Mn substituting for Nb in Nb2Pd9Sb (P4/mmm) (1 in 4) was studied in PBEsol+DMFT, where its largest long-lived d-shell local moment in the paramagnetic state equals 4.179 μB and its largest instantaneous d-shell moment m_inst equals 4.243 μB.

Within r2SCAN+D3(BJ), the (110) surface of BaSrMgIn (F-43m) (8.8 Å film) is found to have a surface energy per unit area of 0.62 J m-2.

ScNiSn (P-62m, no. 189) was studied in BEEF-vdW (remark: doubtful: it includes the strain energy of another functional's geometry), where its E_f equals -0.60 eV per atom.

Within DFT-PBEsol, the (110) facet of Ga-III (d_slab = 9.9 Å) is found to have a WF of 4.34 eV. Experimentally, Ga (Cmce) has a work function of 4.25 eV.

A neutral O vacancy (next to 2 Bi and 1 Pt) in NiPtBi2O8 (P2/m) (24-atom cell) was studied in PBEsol+DMFT, where its largest long-lived d-shell local moment in the paramagnetic state equals 1.757 μB and its largest instantaneous d-shell moment m_inst equals 1.837 μB.

Within DFT-PBEsol, the (110) facet of rock-salt GaTe (d_slab = 6.1 Å) is found to have a WF of 4.65 eV.

Silicon-site aluminum in Mn5Si3-type Y5Si3 (sublattice concentration 1/12) was studied in r2SCAN+SOC, where its average DOS within approximately ±0.4 eV of the Fermi level equals 0.579 states/eV per atom.

The (110) surface of Pt4Pd5Zn (Pmmm) (4.5 Å film) was studied in DFT-r2SCAN, where its average DOS within approximately ±0.2 eV of the Fermi level equals 1.488 states/eV per atom.